DFT results

F in an interstitial site at the RuAl(110)–Ti(0001) coincidence boundary, area per solute 1.26 nm², surface cell ratio 10:18, relative rotation 5.3°, residual Ti strain -2.2% / -4.2%
functional: PBEsol
remark: not checked against measurements; an idealized interface, with no sites tried inside the Ti; a lower, rearranged form isn't counted; it has slipped into the other material's first layer
segregation energy of the most favorable segregation site, with respect to an interstitial site in bulk RuAl (negative for binding): -4.19 eV

rutile SnO2 (space group P42/mnm, no. 136), Fe_i, 1 × 10^20 defects per cm^3, each with charge +2 and 4 unpaired electrons, no scattering by free carriers, mean over crystal directions
functional: HSE06 (partly with r²SCAN force constants) + T-matrix and Boltzmann transport
remark: the same calculation in r2SCAN missed its lab check on dopants that give free carriers; the defect's scattering is probably a little low; leaves out scattering by the defect's spin or reorientation
κ_lat at 300 K with defect-induced IFC changes alone (defect mass set to zero): 32.4 W/m·K

Mo(CH3C(O)CC(CH3)O)(acac) adsorbed on Mo(110) precovered with 11.4 O per nm², 1.75 nm² cell, acac: acetylacetonate
functional: r²SCAN+rVV10//rev-vdW-DF2
remark: the same calculation in rev-vdW-DF2 missed its lab check on clean surfaces; the layer rearranges into a higher form than its reference, and a lower one may exist; an adsorbed state may be short-lived; the layer has a lower arrangement that the search missed
formation energy taking Mo(s), CH4(g), H2O(g) and H2(g) as the reference states: 10.58 eV
ΔΔE_ads vs. clean surface (positive = weaker binding): 4.17 eV

near-interfacial oxygen vacancy in the Si4O5N2/Si(001) system, 4.8 Å from interface 2 in a-Si4O5N2, coordinated by 2 Si
functional: HSE06
remark: one site in one model; a metastable level; the carrier is trapped on other atoms nearby; its rebonding leaves an atom further out short of a bond; not converged with the cell's size; this method missed its lab check
thermodynamic charge-state transition energy (+2/+1) from the top of the silicon valence band: 0.21 eV
CTL (+2/+1) depth below the Si CBM: 0.91 eV
(+2/+1) charge transition level above the VBM of amorphous Si4O5N2: 2.58 eV
thermodynamic transition level (+2/+1), energy below the conduction band minimum of amorphous Si4O5N2: 3.43 eV

one vanadium atom on free-standing monolayer 1H-WSe2 with a vacancy of one tungsten and three of its selenium neighbours (cut from the upper face)
functional: RPBE on r²SCAN+rVV10 geometries
remark: the same calculation in r2SCAN+rVV10 missed its lab check
adsorption energy at the most stable site, relative to the isolated atom (positive = bound): 5.86 eV
ΔE at the most stable site, relative to an adatom on the defect-free sheet: -4.70 eV

BaF2 (space group Fm-3m, no. 225), CaF2-type, under uniaxial tensile stress along [111]
functional: r²SCAN
E_strain at tensile strain ε = 15%: 70.3 meV per atom
E_strain at tensile strain ε = 17.5%: 88.0 meV per atom
E_strain at tensile strain ε = 20%: 105.0 meV per atom

the reaction SiHCl3* → SiCl3* + H* on Co/Si-terminated CoSi(100) precovered with 4.3 PF3 per nm², 1.17 nm² cell
functional: r²SCAN+rVV10//rev-vdW-DF2
remark: the same calculation in rev-vdW-DF2 missed its lab check on clean surfaces' barriers; the slab's lower magnetic state isn't used; the top lies below the separated reactants or products
energy of the activated complex relative to the reactant in the gas phase: -0.81 eV

TiO2-terminated tetragonal SrTiO3(001), initially clean, with 5.0 HF nm⁻² adsorbed, removal of one surface atom as H2O(g), 1.21 nm² slab cell
functional: RPBE//r²SCAN+rVV10
remark: not checked against measurements; a rebuilt layer, which a real surface needn't reach; an upper bound
energy required for removal at the least strongly held site found, any ligands being taken from the surface: 0.67 eV

H-terminated Si0.5Ge0.5(100)-(2×1) (one H per dimer atom), recoil ejection of GeH from the surface, single trajectory, recoil energy 9.832 eV, whole GeH group kicked along the outward surface normal, 3 Ge–Si bonds to the surface, group's Ge atom 1.49 Å below the topmost atom, 1.22 nm² cell, 0 K
functional: r²SCAN molecular dynamics
attractive force drawing GeH back to the surface after 113.13 fs: 0.74 eV/Å
attractive force drawing GeH back to the surface after 141.83 fs: 0.80 eV/Å
attractive force drawing GeH back to the surface after 176.63 fs: 0.70 eV/Å

interstitial H in amorphous In-Ga-Sn oxide (In:Ga:Sn = 4:1:1), 155-atom sample no. 5, Fermi level at the conduction band minimum, against ½H2
functional: DD-PBE0
remark: a learned potential made the glass; not checked against measurements
formation energy of the energetically most favourable site, charge +1: -1.31 eV
ΔEf(q = -1) at the lowest-energy site, with q = -1 limited to the hydride: 0.95 eV

amorphous GaZnO_x (Ga/Zn = 5/1), O atom (of a hydroxyl; neighbours Ga at 1.87 Å (which has 5 O), Ga at 2.03 Å (4 O); H at 0.970 Å; 0.97 Å from the defect) at interstitial H (charge -1; as a hydroxyl; nearest metals Ga at 2.4 Å, Ga at 2.6 Å, Ga at 2.7 Å, Zn at 3.0 Å and Ga at 3.2 Å)
functional: HSE06 ΔSCF on r²SCAN geometries
remark: a learned potential made the glass; metals trap two of the electrons; without the cell's charged background, about 0.2 eV higher per unit of positive charge
ΔBE(O 1s) relative to the O mean in the defect-free film: 0.49 eV

amorphous phase of In-Ga-Zn-O with 1:2:1 cation stoichiometry, O atom (bonded to 2 In, 1 Ga and 1 Zn; 2.66 Å from the defect) at an O vacancy (charge +2; the missing O was bonded to 1 In and 2 Zn; nearest metals Zn at 2.0 Å, In at 2.0 Å, Zn at 2.1 Å, Ga at 3.5 Å and In at 3.7 Å)
functional: HSE06 on r²SCAN geometries
remark: such values missed their lab check; a learned potential made the glass; includes a lasting rearrangement of the glass
oxygen-17 quadrupolar coupling C_Q: 2.36 MHz